DFT results

- lautite (CuAsS): DFT-HSE06 calculated bandgap energy 0.6 eV
- trigonal Rb3Li2ZnF9 [P-3m1]: DFT-HSE06 calculated bandgap energy 0.3 eV
- hexagonal NH4VBr3 [P63]: DFT-HSE06 calculated bandgap energy 4.1 eV
- orthorhombic Ba2MnSe3 [Cmcm]: DFT-HSE06 calculated bandgap energy 2.5 eV
- monoclinic BaSrSiSe4 [P21/m]: DFT-HSE06 calculated bandgap energy 3.2 eV
- monoclinic C7H5MnNO5 [P21/c]: DFT-HSE06 calculated bandgap energy 3.3 eV
- triclinic La8Cu3O16 [P1]: DFT-HSE06 calculated bandgap energy 1.2 eV
- Fr3K2H5 [C2/m]: DFT-HSE06 calculated bandgap energy 3.1 eV
- trigonal FeNpBr6 [P-31m]: DFT-HSE06 calculated bandgap energy 2.7 eV
- triclinic La3Bi13Ti12O48 [P1]: DFT-HSE06 calculated bandgap energy 3.8 eV
- orthorhombic Pb3SnTe4 [Pmn21]: DFT-HSE06 calculated bandgap energy 1.1 eV
- rhombohedral TiTa(PO4)3 [R3c]: DFT-r2SCAN calculated bandgap energy 3.5 eV
- tetragonal Sr2ZrTcO6 [P4/mmm]: DFT-HSE06 calculated bandgap energy 2.8 eV
- cubic Co16Ni13 [I-43m]: DFT-r2SCAN calculated bandgap energy 0.0 eV
- rhombohedral Na2FeReO6 [R-3]: DFT-HSE06 calculated bandgap energy 2.6 eV
- rhombohedral AgNiS2 [R-3m]: DFT-r2SCAN calculated bandgap energy 0.0 eV